Calculated properties

## I-4 ZnAl2Te4(100) on R-3m KYS2(10-14)
r2SCAN+rVV10 with HSE06 band edges results
VBO (ZnAl2Te4 relative to KYS2): -0.528 eV
CBO (ZnAl2Te4 relative to KYS2): -1.58 eV

## P63/mmc InGaO3(0001) on I-42d CuBS2(101)
r2SCAN+rVV10 with HSE06 band edges results
VBO (InGaO3 relative to CuBS2): -2.58 eV
CBO (InGaO3 relative to CuBS2): -2.02 eV

## trigonal BaMg2As2(10-11)/monoclinic SrBi2O4(100)
r2SCAN+rVV10 with HSE06 band edges results
VBO (BaMg2As2 relative to SrBi2O4): 2.18 eV
CBO (BaMg2As2 relative to SrBi2O4): 0.225 eV

## cubic rubidium chloride (100)/tetragonal copper indium sulfide (110), fit 2
r2SCAN+rVV10 with HSE06 band edges results
VBO (RbCl relative to CuInS2): -2.72 eV
CBO (RbCl relative to CuInS2): 2.39 eV

## Fm-3m PbSe(100) on Fm-3m CaTe(100), fit 2
r2SCAN+rVV10 with HSE06 band edges results
VBO (PbSe relative to CaTe): 0.151 eV
CBO (PbSe relative to CaTe): -1.56 eV

## antifluorite sodium telluride (110)/α-Ge3N4(10-10)
r2SCAN+rVV10 with HSE06 band edges results
VBO (Na2Te relative to Ge3N4): 0.507 eV
CBO (Na2Te relative to Ge3N4): -0.597 eV

## rhombohedral RbDyS2(10-14)/chalcopyrite zinc tin antimonide (110)
r2SCAN+rVV10 with HSE06 band edges results
remark: 4f levels left out
VBO (RbDyS2 relative to ZnSnSb2): -1.89 eV
CBO (RbDyS2 relative to ZnSnSb2): 0.883 eV

## cubic cobalt aluminate (100)/cubic gallium arsenide (100), fit 2
r2SCAN+rVV10 with HSE06 band edges results
VBO (CoAl2O4 relative to GaAs): -1.96 eV
CBO (CoAl2O4 relative to GaAs): 1.82 eV

## trigonal lanthanum oxyselenide (01-11)/cubic lead titanate (100)
r2SCAN+rVV10 with HSE06 band edges results
VBO (La2O2Se relative to PbTiO3): 0.725 eV
CBO (La2O2Se relative to PbTiO3): 1.28 eV

## P4/nmm PrOBr(001) on Fd-3m Ge(110), fit 4
r2SCAN+rVV10 with HSE06 band edges results
remark: 4f levels left out
VBO (PrOBr relative to Ge): -3.02 eV
CBO (PrOBr relative to Ge): 1.69 eV

## rhombohedral scandium chloride (0001)/hexagonal zinc oxide (0001)A
r2SCAN+rVV10 with HSE06 band edges results
VBO (ScCl3 relative to ZnO): -0.412 eV
CBO (ScCl3 relative to ZnO): 2.22 eV

## cubic gallium arsenide (110)/α-Mg3Sb2(0001)
r2SCAN+rVV10 with HSE06 band edges results
VBO (GaAs relative to Mg3Sb2): -0.350 eV
CBO (GaAs relative to Mg3Sb2): 0.438 eV

## α-Bi2Ti4O11(201)/trigonal hafnium diselenide (0001), fit 2
r2SCAN+rVV10 with HSE06 band edges results
VBO (Bi2Ti4O11 relative to HfSe2): -1.86 eV
CBO (Bi2Ti4O11 relative to HfSe2): 0.697 eV

## Fm-3m YN(100) on P63/mmc InGaO3(0001), fit 2
r2SCAN+rVV10 with HSE06 band edges results
VBO (YN relative to InGaO3): 3.27 eV
CBO (YN relative to InGaO3): 1.04 eV

## indium monoselenide (0001) (P-6m2)/trigonal hafnium disulfide (0001)
r2SCAN+rVV10 with HSE06 band edges results
VBO (InSe relative to HfS2): 1.06 eV
CBO (InSe relative to HfS2): 0.317 eV

## hexagonal molybdenum diselenide (0001)/tetragonal lanthanum oxyfluoride (001)
r2SCAN+rVV10 with HSE06 band edges results
VBO (MoSe2 relative to LaOF): 1.59 eV
CBO (MoSe2 relative to LaOF): -3.40 eV

## tetragonal Rb2HgO2(001)/hexagonal tungsten diselenide (0001)
r2SCAN+rVV10 with HSE06 band edges results
VBO (Rb2HgO2 relative to WSe2): 0.416 eV
CBO (Rb2HgO2 relative to WSe2): 2.39 eV

## silicon carbide (110) (F-43m)/cubic scandium nitride (100), fit 2
r2SCAN+rVV10 with HSE06 band edges results
VBO (SiC relative to ScN): 0.0462 eV
CBO (SiC relative to ScN): 1.35 eV

## P42/mnm MnO2(110) on F-43m ZnSe(110)
r2SCAN+rVV10 with HSE06 band edges results
VBO (MnO2 relative to ZnSe): -1.19 eV
CBO (MnO2 relative to ZnSe): -1.76 eV

## Fm-3m SrO(100) on P42/mnm MnF2(100)
r2SCAN+rVV10 with HSE06 band edges results
VBO (SrO relative to MnF2): 1.18 eV
CBO (SrO relative to MnF2): 1.14 eV

## P63/mmc LaSeF(0001) on R-3m Sb2Te3(0001)
r2SCAN+rVV10 with HSE06 band edges results
VBO (LaSeF relative to Sb2Te3): 0.331 eV
CBO (LaSeF relative to Sb2Te3): 2.57 eV

## Pnma YCuS2(100) on P4/nmm Bi2OS2(001)
r2SCAN+rVV10 with HSE06 band edges results
VBO (YCuS2 relative to Bi2OS2): -0.246 eV
CBO (YCuS2 relative to Bi2OS2): 1.47 eV

## cubic indium arsenide (110)/zinc-blende zinc telluride (110)
r2SCAN+rVV10 with HSE06 band edges results
VBO (InAs relative to ZnTe): 0.150 eV
CBO (InAs relative to ZnTe): -1.59 eV

## hexagonal tungsten diselenide (0001)/trigonal MgAl2C2(0001)
r2SCAN+rVV10 with HSE06 band edges results
VBO (WSe2 relative to MgAl2C2): -0.820 eV
CBO (WSe2 relative to MgAl2C2): -1.93 eV

## cubic lead selenide (100)/hexagonal CaAgAs(10-10), fit 2
r2SCAN+rVV10 with HSE06 band edges results
VBO (PbSe relative to CaAgAs): -0.920 eV

## cubic strontium oxide (100)/tetragonal zirconia(100), fit 3
r2SCAN+rVV10 with HSE06 band edges results
VBO (SrO relative to ZrO2): 0.174 eV
CBO (SrO relative to ZrO2): -0.744 eV

## rhombohedral Ba2NF(0001)/monoclinic yttrium orthosilicate (10-1)
r2SCAN+rVV10 with HSE06 band edges results
VBO (Ba2NF relative to Y2SiO5): 3.84 eV
CBO (Ba2NF relative to Y2SiO5): -0.879 eV

## cubic gallium antimonide (110)/cubic strontium zirconate (110)
r2SCAN+rVV10 with HSE06 band edges results
VBO (GaSb relative to SrZrO3): 3.91 eV
CBO (GaSb relative to SrZrO3): -0.329 eV

## trigonal Ge2As2Te5(0001)/trigonal lanthanum oxysulfide (0001)
r2SCAN+rVV10 with HSE06 band edges results
VBO (Ge2As2Te5 relative to La2O2S): 1.02 eV
CBO (Ge2As2Te5 relative to La2O2S): -2.61 eV

## cubic lanthanum oxide (110)/cubic lead titanate (110)
r2SCAN+rVV10 with HSE06 band edges results
VBO (La2O3 relative to PbTiO3): -1.23 eV
CBO (La2O3 relative to PbTiO3): 0.973 eV

## monoclinic zirconium trisulfide (001)/rhombohedral indium monoselenide (0001)
r2SCAN+rVV10 with HSE06 band edges results
VBO (ZrS3 relative to InSe): -0.825 eV
CBO (ZrS3 relative to InSe): 0.0176 eV

## trigonal neodymium oxysulfide (01-11)/cubic silicon(100), fit 3
r2SCAN+rVV10 with HSE06 band edges results
remark: 4f levels left out
VBO (Nd2O2S relative to Si): -2.26 eV
CBO (Nd2O2S relative to Si): 0.518 eV